Computed values

Formula & Symmetry & Functional & Energy of formation [eV per atom] \\
\hline
orthorhombic RuRhCo$_2$Al$_4$ & Pmm2, no. 25 & PET-OMat-S (machine-learned potential) & -0.74 \\